MgGe2O5 in Cmcm was studied in PBEsol (remark: doubtful), where its m<sub>h</sub>* (harmonic average over directions) equals 2.135 m₀. PtN<sub>2</sub>O<sub>2</sub> in R-3m, No. 166 (uniaxial [1-100] strain of -2.4%) was studied in rev-vdW-DF2, where its median optical transition energy E<sub>med</sub> equals 4.827 eV, its strain energy per atom equals 4.713 meV atom⁻¹ and its stress along the uniaxial loading direction (positive for tension) equals -4.144 GPa. Pt<sub>3</sub>RuNi<sub>4</sub> in Pmm2, No. 25 was studied in AM05, where its electronic DOS in a window of about ±0.2 eV centered on the Fermi energy equals 1.613 states/eV per atom, its spin polarization around the Fermi energy equals -40.23 % and its highest spin moment of any atom equals 0.613 μ_B. Within HSEsol, FeCuGe in Cmcm is found to have a magnetic moment of 0.00 μ_B/atom. Ti<sub>3</sub>SeTe<sub>5</sub> in P3m1, No. 156 (using the Zr<sub>3</sub>SeTe<sub>5</sub> cell parameters) was studied in r²SCAN+D3(BJ), where its electronic DOS in a window of about ±0.2 eV centered on the Fermi energy equals 0.446 states/eV per atom. Within r²SCAN, CoAuSn in I4/mmm, No. 139 is found to have a cell volume per atom of 17.1 A^3/atom. Within r²SCAN, SrAu<sub>2</sub>Ga<sub>2</sub> in Fddd, No. 70 (using the SrRh<sub>2</sub>Ga<sub>2</sub> cell parameters) is found to have an electronic DOS in a window of about ±0.2 eV centered on the Fermi energy of 0.429 states/eV per atom. ZnMn<sub>2</sub>SnO<sub>6</sub> in R3, No. 146 (antiferromagnetic order between adjacent (0001) planes) was studied in HSE06 (remark: doubtful: it includes the strain energy of another functional's geometry), where its energy difference ΔE with respect to the ferromagnetically initialised state equals -6.54 meV per Mn atom. La2STeH2 in P-3m1 was studied in WC, where its m<sub>h</sub>* (harmonic average over directions) equals 0.660 m₀. Within HSE06, CaCdPH in R-3m, No. 166 (using the CaZnPH cell parameters) is found to have a calculated electronic band gap of 0.99 eV. La2MnZnAs2O2 in P-4m2 was studied in PBEsol, where its a-axis length equals 4.042 Å, its unit-cell edge length c equals 8.919 Å, its mass density equals 6.607 g/cm³ and its mean nearest-neighbor separation equals 2.437 Å. Within GFN1-xTB (tight binding), Ga5Al3P8 in Amm2 is found to have a cell volume per atom of 22.1 A^3/atom. CS<sub>2</sub> in P4<sub>2</sub>/mnm, No. 136 (under 1.5 GPa pressure) was studied in rVV10, where its conduction-band effective mass equals 0.85 m₀. ordered SnS<sub>0.5</sub>Te<sub>0.5</sub> in P4/mmm, No. 123 was studied in r²SCAN, where its formation energy equals -0.24 eV per atom. Cr<sub>4</sub>ZrSe<sub>8</sub> in P-3m1, No. 164 (+2.25% (0001) biaxial strain) was studied in OFR2, where its magnetic moment equals 0.87 μ_B/atom. ordered PbS<sub>0.25</sub>Se<sub>0.5</sub>Te<sub>0.25</sub> in P2/m, No. 10 (under 1.5 GPa pressure) was studied in GAM, where its calculated electronic band gap equals 0.55 eV. Within PBEsol, Mg<sub>5</sub>PbSSe<sub>5</sub> in R3, No. 146 is found to have a conduction-band effective mass of 0.29 m₀. Within PBEsol, ordered Sn<sub>0.5</sub>Ge<sub>0.3</sub>Si<sub>0.2</sub> in Imm2, No. 44 is found to have a cell volume per atom of 27.9 A^3/atom. Within r²SCAN, W<sub>2</sub>CoAl<sub>3</sub> in R-3m, No. 166 (-1.5% (0001) biaxial strain) is found to have an electronic DOS in a window of about ±0.2 eV centered on the Fermi energy of 0.275 states/eV per atom, a strain energy per atom of 9.091 meV atom⁻¹ and an average in-plane normal stress (+ tensile, − compressive) of -7.157 GPa. Within HSE06+D3(BJ), C<sub>7</sub>H<sub>5</sub>IO<sub>2</sub> in P2<sub>1</sub>, No. 4 (under 1.5 GPa pressure) is found to have a lowest zone-centre optic mode frequency (negative when imaginary) of 33.15 cm-1. Within TM, TiAuAg in I4mm is found to have an electronic DOS in a window of about ±0.2 eV centered on the Fermi energy of 0.488 states/eV per atom, an avg. Fermi velocity v<sub>F</sub> of 2.933 10⁵ m/s, a spin polarization around the Fermi energy of 38.81 % and a highest spin moment of any atom of 0.399 μ_B. Zr<sub>2</sub>Nb<sub>4</sub>FeAs<sub>2</sub> in Amm2, No. 38 was studied in SevenNet-0 (machine-learned potential), where its cell volume per atom equals 17.7 A^3/atom. Within rev-vdW-DF2, PbAs in C2/m, No. 12 (uniaxial [001] strain of -4.5%) (remark: doubtful) is found to have a strain energy per atom of 11.65 meV atom⁻¹. Within SCAN, Pb<sub>5</sub>CdSn<sub>2</sub>Te<sub>8</sub> in Cm, No. 8 (remark: doubtful: it includes the strain energy of another functional's geometry) is found to have a formation energy of -0.34 eV per atom.